DFT results

r2SCAN run on tetragonal KAcSnPbSe4 (I-4m2) (remark: doubtful: the cell and its end members may not have kept one structure) finished: mixing energy relative to KAcPb2Se4 and KAcSn2Se4 in the I4/mmm structure = 0.528 meV/atom